Computed values

amorphous GeS2, reaction Ge-S + H2O → Ge-OH + H-S of one molecule with one Ge-S bond, at one 2.23 Å bond picked as typical, with the attacked Ge bonded to 4 S, and the leaving S to 2 Ge at an angle of 109° to the bond, at the transition state by r2SCAN+rVV10 (remark: a learned potential made the glass) => interatomic distance from the attacked Ge center to the leaving-group S 3.05 angstrom, distance from the molecule-derived O to the attacked Ge site 1.94 angstrom, r(O_mol···H_transferred) 1.06 angstrom, S(leaving)–H(transferred) distance 1.83 angstrom